{"compound": "Ni3PtAl4", "space_group": "R3", "method": "DFT (r2SCAN)", "resistivity × MFP, worst axis [×10⁻¹⁶ Ω m²]": 29.7}
{"compound": "TaV5Ir2", "space_group": "P-4m2", "system": "193Ir Mössbauer spectrum", "method": "DFT (r2SCAN)", "isomeric shift of iridium referred to Ir metal [mm/s]": 2.20}
{"compound": "Sr3Cu2In4", "space_group": "C2/m", "method": "DFT (r2SCAN)", "volume per atom [Å³/atom]": 27.2}
{"compound": "LaTiAlGe2", "space_group": "I-4m2", "method": "DFT (r2SCAN)", "interband part of Im ε(ω) at a photon energy of 0.5 eV": 67, "interband part of Im ε(ω) at a photon energy of 0.75 eV": 36, "interband part of Im ε(ω) at a photon energy of 1 eV": 22, "interband part of Im ε(ω) at a photon energy of 1.25 eV": 22, "interband part of Im ε(ω) at a photon energy of 1.5 eV": 28, "interband part of Im ε(ω) at a photon energy of 2 eV": 21}
{"compound": "hexagonal IrNi3Mg2", "space_group": "P6_3/mmc", "method": "DFT (r2SCAN)", "interband part of Im ε(ω) at a photon energy of 0.5 eV": 75, "interband part of Im ε(ω) at a photon energy of 0.75 eV": 63, "interband part of Im ε(ω) at a photon energy of 1 eV": 55, "interband part of Im ε(ω) at a photon energy of 1.25 eV": 39, "interband part of Im ε(ω) at a photon energy of 1.5 eV": 30, "interband part of Im ε(ω) at a photon energy of 2 eV": 23}
{"compound": "tetragonal CrW2V5", "space_group": "I4/mmm", "method": "DFT (r2SCAN)", "magnetic moment per atom [μB per atom]": 0.00}
{"compound": "trigonal BiZrHfSb", "space_group": "P-3m1", "method": "r2SCAN+rVV10", "interband part of Im ε(ω) at a photon energy of 3 eV": 16, "interband part of Im ε(ω) at a photon energy of 5 eV": 10}
{"compound": "monoclinic BiAg5Ba2S6", "space_group": "C2/m", "method": "DFT (r2SCAN)", "ΔE(VB1–VB2) [eV]": 0.17}
{"compound": "Mg5IrPd4", "space_group": "P4/mmm", "method": "DFT (r2SCAN)", "real part of the dielectric function at 633 nm": -10, "dielectric loss factor ε″ at 633 nm wavelength": 11}
{"compound": "orthorhombic CuAc2LaS5", "space_group": "Cmc2_1", "method": "DFT (r2SCAN)", "mean La Bader volume [Å^3]": 20.9, "mean Cu Bader volume [Å^3]": 13.8, "mean Ac Bader volume [Å^3]": 24.0, "mean S Bader volume [Å^3]": 27.9}
{"compound": "orthorhombic IrSc3B7", "space_group": "Cmcm", "method": "DFT (r2SCAN)", "average partial charge on scandium by Bader partitioning [e]": 1.57, "average partial charge on iridium by Bader partitioning [e]": -0.45, "average partial charge on boron by Bader partitioning [e]": -0.61}
{"compound": "AgMnBr6", "space_group": "C2/m", "method": "hybrid DFT (HSE06)", "computed minimum vertical gap between the valence and conduction bands [eV]": 0.39}
{"compound": "orthorhombic ZnV2O10P2", "space_group": "Fdd2", "method": "r2SCAN+U", "magnetic moment per atom [μB per atom]": 0.13}
{"compound": "Sc4InC2S", "space_group": "P-6m2", "method": "DFT (r2SCAN)", "Sc 3d orbital occupancy per atom": 1.7, "mean energy of the filled scandium 3d states measured from the Fermi level [eV]": -2.46, "In 5s orbital occupancy per atom": 1.3, "mean energy of the filled indium 5s states measured from the Fermi level [eV]": -4.79, "In 5p orbital occupancy per atom": 2.3, "mean energy of the filled indium 5p states measured from the Fermi level [eV]": -1.74}
{"compound": "cubic CdGd2Se4", "space_group": "Fd-3m", "method": "r2SCAN+rVV10", "formation enthalpy [eV per atom]": -1.72}
{"compound": "orthorhombic K2La(NO3)5·2H2O", "space_group": "Fdd2", "method": "DFT (r2SCAN)", "volume per atom [Å³/atom]": 12.8}